Computed values

Task: estimate the transition-state theory on r2SCAN+rVV10 result for MoCl5 adsorbed on a full inhibitor layer of acetylacetone (enol) (bound by Hacac + OH* → C5H7O2* + H2O; 2.8 per nm²), less one molecule per cell, on Cu2O(100) with 5.6×10¹⁴ cm⁻² bridging OH (copper native oxide model) (1.43 nm² supercell, gas pressure 10 Pa) (remark: not checked against measurements; with estimated vibrations).
Answer: common logarithm of the fraction of sites occupied by the intact molecule at equilibrium at 400 °C, disregarding reactions 0.0

Task: estimate the transition-state theory on optB88-vdW//r2SCAN+rVV10 result for tetrakis(dimethylamido)hafnium adsorbed on a full inhibitor layer of (dimethylamino)trimethylsilane (bound by SiMe3(NMe2) → SiC5H14N* + ½ H2; 1.9 per nm²) on clean Ru(0001) (1.57 nm² supercell, gas pressure 10 Pa) (remark: not checked against measurements; with estimated vibrations).
Answer: common logarithm of the fraction of sites occupied by the intact molecule at equilibrium at 250 °C, disregarding reactions -7.9

Task: estimate the transition-state theory on rev-vdW-DF2//r2SCAN+rVV10 result for MoOF4 adsorbed on a full inhibitor layer of aniline (bound by aniline → C6H6N* + ½ H2; 2.0 per nm²) on clean W(110) (1.48 nm² supercell, gas pressure 10 Pa) (remark: not checked against measurements; with estimated vibrations).
Answer: common logarithm of the fraction of sites occupied by the intact molecule at equilibrium at 400 °C, disregarding reactions 0.0

Q: What does transition-state theory on ωB97M-V//r2SCAN+rVV10 give for ethanol adsorbed on Si(100)-(2×1) with H-Si-Si-H surface dimers (one H per dimer atom) (1.18 nm² supercell, gas pressure 10 Pa) (remark: not checked against measurements)?
A: The common logarithm of the fraction of sites occupied by the intact molecule at equilibrium at 250 °C, disregarding reactions is -8.2.

Task: estimate the transition-state theory on rev-vdW-DF2//r2SCAN+rVV10 result for tetrakis(dimethylamido)titanium adsorbed on a full inhibitor layer of aniline (bound by aniline + OH* → C6H6N* + H2O; 2.7 per nm²) on a-TiO2 with an OH site density of 4.1 sites/nm² (1.46 nm² supercell, gas pressure 10 Pa) (remark: not checked against measurements; it binds more strongly between the inhibitors; one patch of a glass that a learned potential made; rates may be too high at low temperature; with estimated vibrations).
Answer: common logarithm of the fraction of sites occupied by the intact molecule at equilibrium at 250 °C, disregarding reactions -5.8

Task: estimate the transition-state theory on rev-vdW-DF2//r2SCAN+rVV10 result for H2O adsorbed on a full inhibitor layer of CF3COOH (bound by CF3COOH + NH2* → C2O2F3* + NH3; 3.4 per nm²) on NH2/NH-terminated amorphous Si3N4 (4.3 NH2/nm², 4.3 NH/nm²) (1.16 nm² supercell, gas pressure 10 Pa) (remark: r2SCAN+rVV10 missed its lab check on layers' densities and losses; one patch of a glass that a learned potential made; the slab has a lower form).
Answer: common logarithm of the fraction of sites occupied by the intact molecule at equilibrium at 250 °C, disregarding reactions -6.1

Task: estimate the transition-state theory on optB88-vdW//r2SCAN+rVV10 result for H2 adsorbed on methylated amorphous SiO2 (a model of SiOCH), with 2.8 Si-CH3 and 1.4 OH per nm², carrying the product of O-H* + RuCpEt(CO)2 → O-RuEt(CO)2* + CpH (1.45 nm² supercell, gas pressure 10 Pa) (remark: not checked against measurements; one patch of a glass that a learned potential made; the adsorbed molecule has a nearly broken bond; the slab may have a lower form).
Answer: common logarithm of the fraction of sites occupied by the intact molecule at equilibrium at 250 °C, disregarding reactions -11.8

Q: What does transition-state theory on optB88-vdW//r2SCAN+rVV10 give for diethyl disulfide adsorbed on amorphous HfO2 with 6.7 OH per nm² (1.19 nm² cell, gas at 10 Pa) (remark: not checked against measurements; one patch of a glass that a learned potential made)?
A: The common logarithm of the fraction of sites occupied by the intact molecule at equilibrium at 250 °C, disregarding reactions is -1.0.

Q: What does transition-state theory on optB88-vdW//r2SCAN+rVV10 give for N,N-dimethylaniline adsorbed on clean Cu(111) (0.88 nm² supercell, gas pressure 10 Pa) (remark: not checked against measurements)?
A: The common logarithm of the fraction of sites occupied by the intact molecule at equilibrium at 250 °C, disregarding reactions is -3.2.

Task: estimate the transition-state theory on rev-vdW-DF2//r2SCAN+rVV10 result for bis(ethylbenzene)molybdenum adsorbed on a full inhibitor layer of trimethoxy(propyl)silane (bound by Si(nPr)(OMe)3 → SiC5H13O2* + CH2O* + ½ H2; 2.0 per nm²), less one molecule per cell, on clean Mo(110) (1.54 nm² supercell, gas pressure 10 Pa) (remark: not checked against measurements; with estimated vibrations).
Answer: common logarithm of the fraction of sites occupied by the intact molecule at equilibrium at 250 °C, disregarding reactions -2.3

Q: What does transition-state theory on rev-vdW-DF2//r2SCAN+rVV10 give for MoOCl4 adsorbed on a full inhibitor layer of ethanol (bound by EtOH + OH* → C2H5O* + H2O; 5.4 per nm²), less one molecule per cell, on a-Al2O3 with an OH site density of 7.2 sites/nm² (1.11 nm² supercell, gas pressure 10 Pa) (remark: not checked against measurements; one patch of a glass that a learned potential made; the slab has a lower form; with estimated vibrations)?
A: The common logarithm of the fraction of sites occupied by the intact molecule at equilibrium at 400 °C, disregarding reactions is -7.9.

Task: estimate the transition-state theory on rev-vdW-DF2//r2SCAN+rVV10 result for WCl5 adsorbed on a full inhibitor layer of butanethiol (bound by BuSH → C4H9S* + ½ H2; 5.6 per nm²) on bare TiN(100) (1.78 nm² cell, gas at 10 Pa) (remark: not checked against measurements; the reference layer relaxed to a lower form; with estimated vibrations).
Answer: common logarithm of the fraction of sites occupied by the intact molecule at equilibrium at 400 °C, disregarding reactions -9.8

Q: What does transition-state theory on optB88-vdW//r2SCAN+rVV10 give for H2 adsorbed on model Ru native oxide: disordered RuO2 overlayer on Ru(0001), 3.8 OH per nm² (1.57 nm² supercell, gas pressure 10 Pa) (remark: not checked against measurements; its electronic state is in doubt; one patch of a glass that a learned potential made)?
A: The common logarithm of the fraction of sites occupied by the intact molecule at equilibrium at 250 °C, disregarding reactions is -9.3.

Q: What does transition-state theory on rev-vdW-DF2//r2SCAN+rVV10 give for MoO2Cl2 adsorbed on a full inhibitor layer of butanethiol (bound by BuSH + OH* → C4H9S* + H2O; 5.2 per nm²) on a-InGaZnO4 with an OH site density of 6.9 sites/nm² (1.16 nm² supercell, gas pressure 10 Pa) (remark: not checked against measurements; one patch of a glass that a learned potential made; the slab has a lower form; with estimated vibrations)?
A: The common logarithm of the fraction of sites occupied by the intact molecule at equilibrium at 400 °C, disregarding reactions is -10.7.